Calculated properties

Calculations on an O atom (in Br2HOSn; bonded to H and Sn, and to Ga of the surface) of the adsorbed product of the step O-SnBr3* + H2O → O-SnBr2(OH)* + HBr (earlier: SnBr4 binds at O-H and loses Br as HBr) on a-InGaZnO$_4$ (6.9 OH/nm²) (adsorbed at a surface density of 0.86 × 10¹⁴ per cm²) with HSE06 ΔSCF on r2SCAN+rVV10 geometries (remark: its lab check passed, but had no case like this; one small patch, and a learned potential made the glass; the surface is metastable, as it has a lower form; the product may have lower forms) yield an O 1s binding energy (referenced to the vacuum level of the adsorbate-free surface, calibrated to one measured line) of 536.99 eV and an O 1s core-level shift with respect to the substrate line of 2.46 eV.
With LAK with a full core hole on r2SCAN geometries, we obtain for an O atom (neighbours Ga at 1.85 Å (which has 4 O), Ga at 1.87 Å (4 O), Ga at 2.03 Å (4 O); 2.97 Å from the defect) at an O vacancy (charge +2; the missing O was bonded to 3 Ga and 1 Zn; nearest metals Ga at 1.9 Å, Zn at 2.4 Å, Ga at 2.4 Å, Ga at 2.5 Å and Ga at 3.2 Å) in amorphous Ga-Zn-O with Ga:Zn = 5:1 (remark: such values missed their lab check; a learned potential made the glass) a defect-induced shift of the same atom's O K-edge onset of 0.35 eV and a change in oxygen K-edge X-ray absorption centroid energy from that of the same atom without the defect of 0.68 eV.
With rev-vdW-DF2, we obtain for the reaction Ru(PhEt)(chd)* → Ru(cyclo[CH2CHCHCHCHCH])(PhEt)* + H* on Ru(10-15) precovered with 5.9 NH per nm² (1.69 nm² cell, PhEt: ethylbenzene, chd: 1,3-cyclohexadiene) (remark: this method missed its lab check on clean surfaces' barriers; a bond is so stretched that an adsorbate may be little more than its pieces; the layer rearranges into a higher form than its reference, and a lower one may exist; an adsorbate's ring lies on the surface, and has nearly left its metal; it may split as it lands; the barrier may be far too high, as the path may not begin at the reactant's lowest pose; the search may have missed a lower arrangement of the layer; the barrier may be too low, as DFT didn't follow the whole path) an intrinsic activation energy of the surface step, from the adsorbed reactant of 0.64 eV.
With r2SCAN on HSE06 geometries, we obtain for the complex formed by a tantalum substitutional on hafnium and nitrogen in an interstitial position (Ta$_{Hf}$–N$_{i}$) in baddeleyite-type HfO$_2$ (charge +1, spin 1/2, about C1 symmetry, nucleus: O with 1 N at 1.34 Å, 1 Ta at 2.03 Å and 2 Hf at 2.53 to 2.73 Å, part of the defect, 1.34 Å from the atom with the most spin) (remark: this charge is never the stable one) a ¹⁷O quadrupole coupling constant of -8.76 MHz and an integrated spin magnetization in the atom's Voronoi volume of 0.330 electrons.
With ωB97M-V//ωB97X-D3(BJ), we obtain for gaseous HfO (name: hafnium monoxide) (remark: includes a large, rough spin-orbit shift) an EA (adiabatic) of 0.52 eV.
Calculations on a silicon substitutional on aluminum (SiAl) in GaAl$_3$P$_4$ (P$\bar{4}$3m) (alloy with an ordered atomic arrangement) with DD-RSH-CAM (remark: this method missed its lab check) yield an upper limit of the stable charge-state range of 1 e and a lower limit of the stable charge states of 0.00 e.
With GGA-PBEsol, we obtain for the band of the O-H stretch of weakly hydrogen-bonded OH bonded to Si (one mode per cell) at the reacting site after the step O-H* + O-MoOCl3* → (O)2MoOCl2* + HCl (earlier: MoOCl4 binds at O-H and loses Cl as HCl) on amorphous SiO$_2$ with a surface OH density of 4.1 nm⁻² (cell covering 1.5 square nanometres) (remark: such values missed their lab check in r2SCAN+rVV10; one small patch, and a learned potential made the glass; another conformer than in r2SCAN+rVV10; the product may have lower forms) an ω$_{harm}$ of 3327 cm-1.
With r2SCAN+rVV10, we obtain for CF2 adsorbed on Pt(111), with a quarter layer of O in fcc hollows (2×2) (coverage 0.94 per nm², intact) (remark: at best metastable, as a reacted form is lower in r2SCAN+rVV10; a bond of the surface opens) a shortest C_ads–Pt_surf bond distance of 2.07 Å, a shortest C_ads–O_surf bond distance of 1.31 Å and a largest change in C–F bond distance upon adsorption of 0.059 Å.
With r²SCAN, we obtain for the complex formed by a lanthanum substitutional on zirconium and hydrogen in an interstitial position (La$_{Zr}$–H$_{i}$) in baddeleyite (ZrO$_2$) (charge -2, atom: O with 2 Zr at 1.99 to 2.12 Å, 1 La at 2.29 Å and 1 O at 2.44 Å, 2.3 Å from the defect) a net Bader charge on O in the ground state of -1.28 e and a Bader charge difference Δq of O (defective minus pristine crystal) of 0.02 e.
Calculations on the recoil ejection of N from the surface of N-modified Cu(110) (16.7 N nm⁻² added to the bare surface) (6.146 eV primary knock-on atom N, 0.05 Å deeper than the outermost atom, 4 N–Cu bonds to the slab, directed along the normal toward vacuum, 0.72 nm² cell, 0 K, one simulation) with r2SCAN molecular dynamics yield a spin moment inside the atomic spheres of the nitrogen at 102.19 fs of 1.90 μ_B.
With r2SCAN with semicore states, we obtain for an O atom (bonded to 1 In and 2 Ga at 1.85 to 2.11 Å) in amorphous In-Ga-O with In:Ga = 1:2 (pristine structure from quench run 8) (remark: such values missed their lab check; a learned potential made the glass) an electric quadrupole coupling constant C_Q of the O-17 nucleus of 4.77 MHz.
With r²SCAN, we obtain for a Zn atom (bonded to 5 O; 2.94 Å from the defect) at an O vacancy holding one H (charge +1; as H on metal; the missing O was bonded to 2 In and 2 Ga; nearest metals In at 2.1 Å, Ga at 2.2 Å, Ga at 2.4 Å, In at 2.5 Å and Zn at 2.9 Å) in In-Ga-Zn oxide (amorphous, 2:3:1 metal atomic ratio) (remark: not checked against measurements; a learned potential made the glass; without the cell's charged background, about 0.2 eV higher per unit of positive charge; with the core hole its sign may differ) an initial-state Zn 1s core-level binding energy shift relative to the Zn average in the defect-free film of -0.14 eV and an initial-state Zn 1s core-level binding energy shift relative to the same atom in the defect-free structure of -0.29 eV.
With HSE, we obtain for interstitial H near the interface of ZrO2/SiO2 on Si(001) (2.1 Å into the amorphous SiO2 from interface 2, the first interface of SiO2 with ZrO2, bonded to 1 O at charge +1, bonded to 1 Zr at charge -1) (remark: one site in one model) a total spin magnetization in charge state -1 of 0.00 μ_B, a d(H–Zr), shortest bond of the H atom, q = -1 of 1.834 Å and an intrinsic atomic orbital charge, H atom, q = -1 of -0.28 e.
With CCSD(T)//ωB97X-D3(BJ), we obtain for the gas-phase dissociative ionization e⁻ + triaz → (CH3)2CHNNN⁺ + iPr + 2 e⁻ (parent molecule: the neutral radical of the 1,3-diisopropyltriazenido ligand) (remark: not checked against measurements) an E$_{th}$ (thermochemical, 0 K) of 10.07 eV.
Calculations on the 11 O atoms (those within 4 Å of the defect) at interstitial H (charge -1; as H on metal; nearest metals In at 2.0 Å, In at 2.1 Å, In at 2.4 Å, In at 2.8 Å and In at 3.3 Å) in glassy In$_2$O$_3$ with r²SCAN (remark: not checked against measurements; a learned potential made the glass; usually not the lowest form at this charge; without the cell's charged background, about 0.2 eV higher per unit of positive charge) yield an average defect-induced change in the initial-state O 1s binding energy of the same atoms of -0.06 eV.
With ωB97X-D3(BJ), we obtain for the gas-phase abstraction Ru(cod)(CO)3 + OH → Ru(cyclo[CH2CH2CHCHCH2CHCHCH])(CO)3 + H2O (cod: 1,5-cyclooctadiene) a 298 K reaction entropy at 1 bar of 14.2 J/(mol K) and a ΔZPVE from reactants to products of -2.9 kJ/mol.
With r²SCAN, we obtain for B on C's site next to Sn on C's site in C (Fd-3m) (in its lowest form at each charge) (remark: the pair may not be bound) an Ω$_{rel}$ for q = -1 with E$_F$ at the valence-band maximum of 18.6 Å^3, a relaxation volume of the defect with charge -1, electron chemical potential at the CBM of 17.8 Å^3, a ∂E^f/∂ε$_{biax}$, (001) plane, tensile ε > 0, q = -1, E$_F$ = VBM of -934 meV/%, a rate of change of the formation energy with uniaxial-stress tensile strain along [110], q = -1, Fermi energy at the valence band edge, lowest value over orientations of -464 meV/% and a max ∂E$_{form}$/∂ε for [110] uniaxial stress, tension positive, maximum taken over orientations, charge state q = -1, ε$_F$ = VBM of -458 meV/%.
With r²SCAN, we obtain for amorphous tin zinc oxide (Sn:Zn = 1:1 in atomic ratio) with interstitial hydrogen (hydroxyl on Zn and Sn (O–metal distances 1.91 and 2.04 Å in that order), charge -1, closest O to H outside the hydroxyl at 1.85 Å) (remark: a learned potential made the glass; this method's wavenumbers just missed their lab check) an O-H stretching frequency in the harmonic approximation of 3509 cm-1, an O-H bond length of 0.976 Å and a net charge on H by Bader partitioning of 0.63 e.
With rev-vdW-DF2, we obtain for the band of the bend of OH bonded to Si (mixed with the Si-O stretch of OH bonded to Si; 2 modes per cell) at the reacting site before the step O-H* + Hf(NEtMe)4 → O-Hf(NEtMe)3* + HNEtMe on OH/H-terminated Si(100)-(2×1) (one of each per dimer, all OH on the same side of the dimer row) (cell covering 1.2 square nanometres) (remark: not checked against measurements) an IR intensity per cell with the field normal to the surface of 37 km/mol.
Calculations on the reaction IrCl3* → IrCl2* + Cl* on Ir(111) precovered with 21.3 B per nm² (1.03 nm² cell) with harmonic transition-state theory on RPBE//rev-vdW-DF2 (remark: the barrier may be too high, as the path starts above the reactants' lowest state; the saddle has no imaginary mode on a rigid slab; the surface itself rearranges; the search may have missed a lower arrangement of the layer; may be too fast, as any rise to the separated fragments isn't counted) yield a log10 of the fraction of gas-phase collisions with the surface that lead to reaction at 300 °C of 0.0.
With RPBE//rev-vdW-DF2, we obtain for the reaction SiN(CH3)2* + H* → HN(CH3)2* + Si* on Sc/Si-terminated ScSi(010) (axes c < a < b) (remark: a lower path, on which other bonds change too, may exist) an activation energy relative to the separately adsorbed reactants of 1.91 eV.
With r2SCAN on r2SCAN+rVV10 geometries, we obtain for one triplet O2 molecule in borosilicate glass with four B to 15 Si (modelled as Si30B8O72) (at one cell's bottleneck, in a ring of 8 Si and 8 O atoms, centred 1.98 Å from the nearest atom of the undisturbed glass, closest contact O to B 2.60 Å) (remark: not checked against measurements; the glass is a bond-switching model; the search can miss sites where the gas takes an electron or reacts) a permeation barrier (highest point on the lowest-barrier path through the glass, relative to the free gas) of 0.66 eV and an overall diffusion barrier along the optimal minimum-energy path (MEP) through the glass, referenced to the lowest-energy site of 0.77 eV.
With optB88-vdW//rev-vdW-DF2, we obtain for surface-bound F atom on Al-terminated Ni$_2$Al$_3$(10$\bar{1}$1) (remark: the same calculation in rev-vdW-DF2 missed its lab check) an E$_{ads}$ (negative if bound) of -6.01 eV and a formation energy (reference species: HF(g), H$_2$(g)) of -2.21 eV.
With BEEF-vdW on rev-vdW-DF2 geometries, we obtain for an ordered monolayer of the sulfonic acid C18H38O3S (R-SO3H → RSO3* + H*, R = octadecyl, H* on a surface anion) on bare β-Ga2O3(010) (1.46 molecules per nm², 1 per cell) (remark: not checked against measurements; the uncoated surface has a lower, rebuilt form) a SAM formation energy per molecule vs the unfunctionalized surface and gas-phase precursor (negative if exothermic) of -4.21 eV.
Calculations on H$_2$ adsorbate on RhSi(011) in the MnP structure type (axis setting b < a < c), Si-terminated and precovered with 8.8 Cl atoms per nm² (1.58 nm² of surface per periodic cell) with rev-vdW-DF2 yield a Bader charge on the adsorbate (net) of 0.04 e, an adsorption-induced work function shift Δφ of -0.04 eV and a wavenumber of the stiffest harmonic adsorbate mode of 3183 cm-1.
Calculations on a free-standing (111) slab of polar orthorhombic (Pca21) Hf$_{0.5}$Zr$_{0.5}$O$_2$ with 6 cation layers (polar axis c, Hf and Zr in alternate planes, with 1 × (OH⁻ added on the positive face and H⁺ added on the negative face), doped with 2 Gd for Hf and 1 O vacancy per 45 Å² cell, dopants in the outermost cation layer at the polarization's negative face) with r2SCAN+rVV10 (remark: not checked against measurements; includes a lasting rearrangement of the host) yield a mean effective coordination number (ECoN) of Gd of 6.0, a mean gadolinium bond length ⟨d⟩ of 2.298 Å, an average net Bader charge per Gd atom of 2.12 e, a shortest Gd–Gd distance of 3.58 Å, a minimum distance between Gd and the oxygen vacancy of 2.06 Å and a mean bond-vector change far from the dopant atoms of 0.00 Å.
Calculations on cleavage of the Si–O bond in Si(CH$_3$)(OH)$_2$-OSiH$_3$, a molecular model of low-k organosilicate glass, by the HF$_2$⁻ ion in water (4 additional explicit water molecules, 1 M etchant, associative mechanism) with ωB97M-V/C-PCM//B3LYP-D4 (remark: this method missed its lab check) yield a Gibbs energy of activation at 25 °C taken as the largest increase from the reactants or any preceding minimum of 57.0 kJ/mol and a per-bond log10 TST rate (rate in s⁻¹) for 1 M etchant at T = 25 °C of 2.8.
With ωB97M-V/SMD//B3LYP-D4, we obtain for the aqueous reaction Si(NH$_2$)$_2$(OH)-NH$_2$ + HF + HCl (Si–N cleavage, silicon nitride cluster model) (with 3 extra water molecules treated explicitly, 1 mol L⁻¹ preassembled etchant, via an associative pathway) (remark: this method missed its lab check; the change with temperature is unreliable; ωB97M-V's Si-N barriers are far below those from measured etch rates) a Gibbs energy of activation at 80 °C taken as the largest increase from the reactants or any preceding minimum of 35.7 kJ/mol and a log10 of the reaction rate per bond in 1/s from the Eyring equation at 80 °C with the preassociated etchant complex at 1 M of 7.6.
Calculations on an H atom (neighbours In at 1.80 Å (which has 5 O), In at 2.36 Å (5 O); nearest O at 2.77 and 2.83 Å) at an O vacancy holding one H (charge +1; as H on metal; the missing O was bonded to 3 In; nearest metals In at 2.0 Å, In at 2.5 Å, In at 3.2 Å, In at 3.3 Å and Ga at 3.5 Å) in In-Ga-Zn oxide (amorphous, 3:2:1 metal atomic ratio) with HSE06 on r2SCAN geometries (remark: such values missed their lab check, which had only other elements; a learned potential made the glass) yield a ²H quadrupole coupling constant C_Q of 0.044 MHz and an EFG asymmetry parameter η of 0.26.
With r2SCAN-D4/SMD//B3LYP-D4, we obtain for the cleavage of the Si–N bond of the silicon nitride cluster model SiF$_3$-NHSiF$_3$ by H$_3$PO$_4$ in aqueous solution (3 additional explicit water molecules, 1 M etchant, associative mechanism) (remark: this method missed its lab check; the change with temperature is unreliable; ωB97M-V's Si-N barriers are far below those from measured etch rates) a per-bond log10 TST rate (rate in s⁻¹) for 1 M etchant at T = 80 °C of 7.1 and a per-bond log10 TST rate (rate in s⁻¹) for 1 M etchant at T = 160 °C of 7.2.
With HSE06 on r2SCAN geometries, we obtain for an O atom (bonded to 2 Ga and 1 Zn; 3.13 Å from the defect) at interstitial H (charge -1; as a hydroxyl; nearest metals Ga at 2.5 Å, Zn at 2.6 Å, Zn at 2.8 Å, Zn at 2.8 Å and Ga at 3.1 Å) in amorphous Ga-Zn oxide (Ga:Zn = 1:1) (remark: such values missed their lab check; a learned potential made the glass; metals trap two of the electrons; includes a lasting rearrangement of the glass) an electric quadrupole coupling constant C_Q of the O-17 nucleus of 5.46 MHz.
Calculations on a rhodium substitutional on indium (RhIn) in InAl$_3$P$_4$ (P$\bar{4}$3m) (alloy with an ordered atomic arrangement) with r²SCAN (remark: the spin is unsure) yield a local magnetic moment on the Rh atom in charge state -2, within its PAW sphere of 0.97 μ_B.